{"compound": "monoclinic Pd3Cu5Au3", "space_group": "Cm, No. 8", "method": "DFT (r2SCAN)", "elastic shear modulus [GPa]": 42.5, "tensile modulus [GPa]": 117, "Poisson ratio (ν)": 0.38, "mass density [g/cm3]": 13.1, "K [GPa]": 166, "Ranganathan–Ostoja-Starzewski anisotropy index": 1.4}
{"compound": "monoclinic CuV2Te4", "space_group": "Pm, No. 6", "method": "DFT (r2SCAN)", "elastic shear modulus [GPa]": 23.5, "tensile modulus [GPa]": 61.0, "Poisson ratio (ν)": 0.30, "mass density [g/cm3]": 6.40, "K [GPa]": 50.5, "Ranganathan–Ostoja-Starzewski anisotropy index": 0.19}
{"compound": "hexagonal Y3PtZn3Ge2", "space_group": "P-62m, No. 189", "method": "DFT (r2SCAN)", "elastic shear modulus [GPa]": 50.4, "tensile modulus [GPa]": 128, "Poisson ratio (ν)": 0.27, "mass density [g/cm3]": 7.55, "K [GPa]": 90.0, "Ranganathan–Ostoja-Starzewski anisotropy index": 1.3}
{"compound": "tetragonal Zr2PtGa8", "space_group": "P4/mmm, No. 123", "method": "DFT (r2SCAN)", "elastic shear modulus [GPa]": 42.2, "tensile modulus [GPa]": 112, "Poisson ratio (ν)": 0.33, "mass density [g/cm3]": 8.19, "K [GPa]": 110, "Ranganathan–Ostoja-Starzewski anisotropy index": 0.09}
{"compound": "rhombohedral Sc4Cu3In", "space_group": "R-3m, No. 166", "method": "DFT (r2SCAN)", "elastic shear modulus [GPa]": 38.0, "tensile modulus [GPa]": 99.7, "Poisson ratio (ν)": 0.31, "mass density [g/cm3]": 5.49, "K [GPa]": 88.7, "Ranganathan–Ostoja-Starzewski anisotropy index": 0.76}
{"compound": "tetragonal EuCo2Si2", "space_group": "I4/mmm, No. 139", "method": "DFT (r2SCAN)", "elastic shear modulus [GPa]": 88.0, "tensile modulus [GPa]": 209, "Poisson ratio (ν)": 0.19, "mass density [g/cm3]": 7.09, "K [GPa]": 108, "Ranganathan–Ostoja-Starzewski anisotropy index": 0.67}
{"compound": "cubic diyttrium carbide", "space_group": "Fd-3m, No. 227", "method": "DFT (r2SCAN)", "elastic shear modulus [GPa]": 37.4, "tensile modulus [GPa]": 94.4, "Poisson ratio (ν)": 0.26, "mass density [g/cm3]": 4.56, "K [GPa]": 66.1, "Ranganathan–Ostoja-Starzewski anisotropy index": 1.1}
{"compound": "tetragonal La4Cu2O", "space_group": "I4/mmm, No. 139", "method": "DFT (r2SCAN)", "elastic shear modulus [GPa]": 22.5, "tensile modulus [GPa]": 60.3, "Poisson ratio (ν)": 0.34, "mass density [g/cm3]": 6.49, "K [GPa]": 63.0, "Ranganathan–Ostoja-Starzewski anisotropy index": 0.33}
{"compound": "trigonal Sr6RhPt", "space_group": "P-31c, No. 163", "method": "DFT (r2SCAN)", "elastic shear modulus [GPa]": 12.0, "tensile modulus [GPa]": 30.1, "Poisson ratio (ν)": 0.26, "mass density [g/cm3]": 4.10, "K [GPa]": 20.5, "Ranganathan–Ostoja-Starzewski anisotropy index": 0.05}
{"compound": "Ba2PdScO6", "space_group": "Fm-3m", "method": "DFT (r2SCAN)", "elastic shear modulus [GPa]": 88.1, "tensile modulus [GPa]": 221, "Poisson ratio (ν)": 0.26, "mass density [g/cm3]": 6.42, "K [GPa]": 150, "Ranganathan–Ostoja-Starzewski anisotropy index": 0.01}
{"compound": "orthorhombic TmRuSi", "space_group": "Pnma, No. 62", "method": "DFT (r2SCAN)", "elastic shear modulus [GPa]": 60.4, "tensile modulus [GPa]": 160, "Poisson ratio (ν)": 0.32, "mass density [g/cm3]": 9.57, "K [GPa]": 148, "Ranganathan–Ostoja-Starzewski anisotropy index": 0.52}
{"compound": "YNi2B2", "space_group": "C2/c", "method": "DFT (r2SCAN)", "elastic shear modulus [GPa]": 74.1, "tensile modulus [GPa]": 195, "Poisson ratio (ν)": 0.31, "mass density [g/cm3]": 6.30, "K [GPa]": 171, "Ranganathan–Ostoja-Starzewski anisotropy index": 0.84}
{"compound": "CuS2O6F2", "space_group": "P-1", "method": "r²SCAN+rVV10", "elastic shear modulus [GPa]": 16.8, "tensile modulus [GPa]": 41.0, "Poisson ratio (ν)": 0.22, "mass density [g/cm3]": 3.10, "K [GPa]": 22.4, "Ranganathan–Ostoja-Starzewski anisotropy index": 1.6}
{"compound": "tetragonal HfZr4Zn5", "space_group": "P4/mmm, No. 123", "method": "DFT (r2SCAN)", "elastic shear modulus [GPa]": 53.1, "tensile modulus [GPa]": 138, "Poisson ratio (ν)": 0.30, "mass density [g/cm3]": 7.94, "K [GPa]": 117, "Ranganathan–Ostoja-Starzewski anisotropy index": 1.4}
{"compound": "orthorhombic TaNbB2", "space_group": "Amm2, No. 38", "method": "DFT (r2SCAN)", "elastic shear modulus [GPa]": 220, "tensile modulus [GPa]": 525, "Poisson ratio (ν)": 0.19, "mass density [g/cm3]": 10.8, "K [GPa]": 287, "Ranganathan–Ostoja-Starzewski anisotropy index": 0.09}
{"compound": "NiSc6Se5", "space_group": "C2/m", "method": "DFT (r2SCAN)", "elastic shear modulus [GPa]": 50.8, "tensile modulus [GPa]": 123, "Poisson ratio (ν)": 0.21, "mass density [g/cm3]": 4.90, "K [GPa]": 71.9, "Ranganathan–Ostoja-Starzewski anisotropy index": 0.09}